First-principles data

Na2SO3 (sodium sulphite) [P-3, no. 147] by r²SCAN -> ε(0) 6.3
Y2SiO4(CO3) [P-1] by r²SCAN -> ε(0) 10.9
Na2BeSiO4 [I-4] by r²SCAN -> ε(0) 7.5
chalcopyrite zinc germanium arsenide [I-42d, no. 122] by r²SCAN+rVV10 -> ε(0) 14.8
Ga4SiP2S [I-4] by r²SCAN -> ε(0) 12.6
PbLa2S4 [I-42d, no. 122] by r²SCAN -> ε(0) 53.5
RbBiSe2 [R-3m, no. 166] by r²SCAN+rVV10 -> ε(0) 35.3
GeO(SO4) [C2/c, no. 15] by r²SCAN+D4 -> ε(0) 11.9
Y2O2Se (yttrium oxyselenide) [I4/mmm, no. 139] by r²SCAN -> ε(0) 36.0
Na3VO4 (trisodium vanadate) [R3c, no. 161] by r²SCAN -> ε(0) 7.8
ilmenite-type CuVO3 [R-3, no. 148] by r²SCAN -> ε(0) 36.5
LiCaBO3 (lithium calcium borate) [P63/m, no. 176] by r²SCAN -> ε(0) 7.3